First-principles data

Within DFT-r2SCAN, In4 Mg5 Pd1 (P4/mmm) is found to have a spectral width of the indefinite-permittivity range of 0.00 eV and an average interband contribution to Im(ε) in the 800–2500 nm range of 48.
Nb3SBrCl6 (P3m1) was studied in r2SCAN+SOC, where its spin-splitting energy ΔE (VB) equals 0.00 meV and its energy separation of the spin-split conduction bands equals 0.00 meV.